DFT results

| Compound | Theory | Remark | Binding energy E$_b$ at the lowest-energy site (with respect to the isolated atom, positive for binding) [eV] | Deepest-site energy referenced to half the gas-phase O$_2$ energy, negative if favorable [eV] | ΔE vs a pristine-sheet adatom (deepest site) [eV] |
|---|---|---|---|---|---|
| one O atom on free-standing graphene with a single C vacancy whose 3 rim atoms are replaced by N | HSE06-D3(BJ) on r2SCAN+rVV10 geometries | barely checked against measurements | 2.68 | 0.00 | -1.08 |